DFT results

Formula; Space group; System; Method; Remark; Result
BiCrTe₂; #166; -; PBEsol; -; "density of states N(E) averaged over approximately EF ± 0.4 eV 0.439 states/eV per atom; G_VRH 9.92 GPa; Young's modulus (Voigt–Reuss–Hill average) 27.85 GPa; elastic stiffness c11 55.00 GPa; elastic stiffness c12 33.53 GPa; elastic stiffness c13 34.70 GPa"
SnAg₂La₅; #140; -; SCAN+rVV10; -; density of states N(E) averaged over approximately EF ± 0.4 eV 1.163 states/eV per atom
Ni₆Ti₇; #166; +0.75% (0001) biaxial strain; HISS; -; density of states N(E) averaged over approximately EF ± 0.4 eV 0.837 states/eV per atom
Fe8Co4GaGe3; P-43m; -; AM05; -; "density of states N(E) averaged over approximately EF ± 0.4 eV 0.749 states/eV per atom; electron spin polarization in an energy window around EF -10.21 %; largest atomic spin magnetic moment 2.650 Bohr magnetons"
ZnCu₃Mg₂S₆; #10; -; r²SCAN; -; density of states N(E) averaged over approximately EF ± 0.4 eV 0.343 states/eV per atom
Sn₂Zn₄Rh₈CdMg; #139; -; r2SCAN+D3(BJ)-ATM+SOC; -; density of states N(E) averaged over approximately EF ± 0.4 eV 0.333 states/eV per atom
Mo₃TiSSe₇; #6; -; optB88-vdW; -; density of states N(E) averaged over approximately EF ± 0.4 eV 0.408 states/eV per atom
ZnCo₃Fe₂; #164; -; r²SCAN; -; "density of states N(E) averaged over approximately EF ± 0.4 eV 0.537 states/eV per atom; electron spin polarization in an energy window around EF -43.31 %; largest atomic spin magnetic moment 2.873 Bohr magnetons"
PbIn₃Ru₂; #69; -; PBEsol; -; density of states N(E) averaged over approximately EF ± 0.4 eV 0.582 states/eV per atom
Sn₄Rh; #152; +2% (112̄0) biaxial strain; HSE06; -; "density of states N(E) averaged over approximately EF ± 0.4 eV 0.260 states/eV per atom; strain energy 8.331 meV per atom; mean in-plane normal stress in the tension-positive convention 2.816 GPa"
CuPdCr₂; #123; -; EV93; -; "density of states N(E) averaged over approximately EF ± 0.4 eV 0.987 states/eV per atom; largest atomic spin magnetic moment 2.456 Bohr magnetons"
γ-Ti₃O₅; -; uniaxially strained by -3.6% along [100], zero transverse strain; r²SCAN; -; "density of states N(E) averaged over approximately EF ± 0.4 eV 0.593 states/eV per atom; strain energy 12.36 meV per atom; longitudinal stress in uniaxial tension (+) or compression (−) -9.970 GPa"
Ru₄Ti₃Ge₄; #71; -; PBEsol; -; density of states N(E) averaged over approximately EF ± 0.4 eV 0.819 states/eV per atom
ZnPd₂Mg; #221; -; r2SCAN+SOC; doubtful: the k-mesh, or the interpolation on it, may be too coarse; density of states N(E) averaged over approximately EF ± 0.4 eV 0.329 states/eV per atom
GeC₂As₄; #224; -; r²SCAN; -; density of states N(E) averaged over approximately EF ± 0.4 eV 0.849 states/eV per atom
Sc8B2N2Se3S; C2/m; -; PBEsol; -; density of states N(E) averaged over approximately EF ± 0.4 eV 0.247 states/eV per atom
NbFeBa₂O₆; #123; ordered, space group P4/mmm, 33% unlike pairs; r²SCAN; -; "density of states N(E) averaged over approximately EF ± 0.4 eV 0.141 states/eV per atom; electron spin polarization in an energy window around EF -53.84 %; largest atomic spin magnetic moment 4.015 Bohr magnetons; configurational energy (Fm3̄m ordering taken as zero) 33.81 meV per atom"
SrCaAgMg; Pm; -; HSE06; -; density of states N(E) averaged over approximately EF ± 0.4 eV 0.614 states/eV per atom
ZrHf₃Sb₂As₂; #156; -; HSE06; -; density of states N(E) averaged over approximately EF ± 0.4 eV 0.222 states/eV per atom
BaSrZrTaO6; P42/mmc; -; r²SCAN; -; "density of states N(E) averaged over approximately EF ± 0.4 eV 0.196 states/eV per atom; configurational energy (F4̄3m ordering taken as zero) -2.412 meV per atom"
Cu3SbSe4; Fmm2; -; BLYP; -; density of states N(E) averaged over approximately EF ± 0.4 eV 0.404 states/eV per atom
Au₃NiHf₈; #123; -; LDA; -; density of states N(E) averaged over approximately EF ± 0.4 eV 0.560 states/eV per atom
Ta₄Sn₄TeSe₃; #107; -1% (001) biaxial strain; rVV10; -; "density of states N(E) averaged over approximately EF ± 0.4 eV 0.443 states/eV per atom; strain energy 2.467 meV per atom; mean in-plane normal stress in the tension-positive convention -1.569 GPa"
Ga6AlAsSb6; R3m; -; rSCAN; -; density of states N(E) averaged over approximately EF ± 0.4 eV 0.047 states/eV per atom
Bi₃La₆PTe₂; #12; in the La₆Bi₃PSe₂ lattice; HSE12; -; density of states N(E) averaged over approximately EF ± 0.4 eV 0.268 states/eV per atom
Nb₃HfO₈; #166; -2% (0001) biaxial strain; HSE06; -; density of states N(E) averaged over approximately EF ± 0.4 eV 0.719 states/eV per atom
Mo₃TaSe₆Te₂; #8; -1% [100] uniaxial strain; r2SCAN+D3(BJ); -; "density of states N(E) averaged over approximately EF ± 0.4 eV 0.353 states/eV per atom; strain energy 0.278 meV per atom; longitudinal stress in uniaxial tension (+) or compression (−) -0.502 GPa"
Bi₁₀NbTiLa₆; #162; +1% (0001) biaxial strain; WC; -; density of states N(E) averaged over approximately EF ± 0.4 eV 0.616 states/eV per atom
TiZrHf₆N₂; #123; ordered, space group P4/mmm, 33% unlike pairs; HSE03; -; density of states N(E) averaged over approximately EF ± 0.4 eV 0.760 states/eV per atom
Sn₂GaZr₅; #140; -; PBEsol; -; density of states N(E) averaged over approximately EF ± 0.4 eV 0.947 states/eV per atom
Ta₄WCrZr₂C₈; #2; -; OFR2; -; "density of states N(E) averaged over approximately EF ± 0.4 eV 0.326 states/eV per atom; electron spin polarization in an energy window around EF -0.96 %; largest atomic spin magnetic moment 2.316 Bohr magnetons"
Mo₃TiSi₈; #6; -; PBEsol; -; density of states N(E) averaged over approximately EF ± 0.4 eV 0.349 states/eV per atom